Calculated properties

HfI$_{4}$ adsorbed on dehydrated a-SiO$_{2}$ with strained, exposed Si sites and a free OH density of 1.4 nm⁻², coverage 0.69 per nm², reacted: its Hf on 1 O, 1 of its I on 1 Si, inserted into a surface bond, and in the surface 1 Si-O bond opened by r²SCAN+rVV10 (remark: this method missed its lab check; one small patch, and a learned potential made the glass; the surface is metastable, as it has a lower form; other products may be lower) → reactive adsorption energy from the gas (negative if exothermic) -1.40 eV